Formula  System  Functional  Net spin moment of the cell [μB]  Largest spin moment on one atom [μB]
chalcopyrite CuBS2  manganese substituting for boron, on 1 of 8 sublattice sites  r2SCAN+rVV10  4  3.827